Crystal	Symmetry	System	Method	Calculated bandgap energy [eV]
lead(IV) sulfide	#58	-	HSE06	1.19
TiNbPt6	#123	-	OFR2	0.00
VW	#65	-	LDA	0.00
ordered In0.5Al0.5Sb	#160	-1.5% biaxial strain parallel to (0001)	r2SCAN	0.85